When HfZrO4 (P21/c) is calculated with vdW-DF-cx, the total energy with respect to the I41/a structure is 52.13 meV atom⁻¹.
When CaZn$_{2}$P$_{2}$ (P$\bar{3}$m1) is calculated with B3LYP, the theoretical energy band gap is 2.03 eV.
We ran PET-MAD-S 1.6 (machine-learned potential) on Ta2Nb3N5 (Cm) (-1% biaxial strain in the (001) plane) and found that its V/N is 10.7 A^3/atom.
When K$_{2}$TaNbO$_{6}$ (P4/mmm) is calculated with SevenNet-l3i5 (machine-learned potential), the formation energy from the elements is -2.55 eV/atom.